LDA gives Si5C (space group P3m1) (-1.6% biaxial strain in the (0001) plane) a density of states within about 0.2 eV of the Fermi level of 0.168 states/eV per atom, an energy relative to the unstrained cell of 5.213 meV/atom and a mean in-plane stress, positive in tension of -2.880 GPa.

HSE06 gives cubic Ga₄P₃N (space group Pm3̄m) a volume of 15.0 Å³/atom.

r²SCAN+rVV10 gives rhombohedral SiGe₃ (space group R3̄m) a volume of 21.9 Å³/atom.

HSE06+D3(BJ) predicts that rhombohedral SnVS₄ (space group R3m) (at the lattice parameters of SnMoS₄) has a density of states within about 0.2 eV of the Fermi level of 0.129 states/eV per atom, a spin polarisation near the Fermi level of 35.07 % and a largest spin moment on one atom of 1.162 μB.